DFT results

| compound | system | theory | Si-Ge distance at the transition state (a bond that the reaction forms) [Å] | H-B distance at the transition state (a bond that the reaction forms) [Å] | Si-H distance at the transition state (a bond that the reaction breaks) [Å] | lower bound on the transition state's imaginary frequency [cm-1] |
|---|---|---|---|---|---|---|
| bare germanium (001) wafer surface, 2×1 reconstructed | reaction Si2H6(g) → Si2H5* + H* (dissociative adsorption; Si2H5 goes to the Ge atom and H to the B atom) at the two atoms of one dimer (bare Ge and bare B), A = 2.56 nm² per surface cell | r²SCAN+rVV10 | 3.88 | 1.78 | 1.52 | 179 |